First-principles data

crystal & symmetry & case & method & result & observed \\
\hline
TiTaNb2 intermetallic & F-43m & - & r2SCAN meta-GGA & average volume per atom 17.8 Å³/atom & - \\
B20 CrSi & - & - & WC & calculated bandgap energy 0.00 eV & band gap = 0 eV (metallic, no gap) \\
TiVPd2Si4 (titanium vanadium palladium silicide) & P4/mmm & - & r2SCAN meta-GGA & G_Hill 13.43 GPa; isotropic Young's modulus in the Voigt–Reuss–Hill (VRH) scheme 39.25 GPa; elastic stiffness constant C11 167.5 GPa; elastic stiffness constant C12 165.8 GPa; elastic stiffness constant C13 161.1 GPa; elastic stiffness constant C33 191.5 GPa & - \\
VTe2 (vanadium telluride) & P-6m2 & under biaxial strain of +1% in the (0001) plane & r2SCAN+rVV10 & unit-cell parameter a 3.640 Å; lattice parameter c 21.49 Å; ρ_calc 6.184 g/cm³; mean NN distance 2.718 Å; minimum first-shell distance around V 2.717 Å; distance from vanadium to the furthest atom in its first coordination sphere 2.718 Å & - \\